Computed values

When a (1 1 0)-oriented surface of rokühnite (FeCl₂·2H₂O) (outermost layer H, subsurface ClO) is calculated with r²SCAN+U+rVV10, the surface relaxation Δz of the outer H atoms (relative to the slab center, outward positive) is -0.28 Å.
When the LuCu₂(0 1 1) surface (#74) (outermost layer Cu, subsurface LuCu) is calculated with r2SCAN, the surface relaxation Δz of the outer Cu atoms (relative to the slab center, outward positive) is -0.19 Å.